Computed values

compound & space group & method & mean distance between the aluminum site and the 13 closest atoms [Å] \\
\hline
Al$_{2}$CoIr & P2$_{1}$, no. 4 & PBEsol & 2.697 \\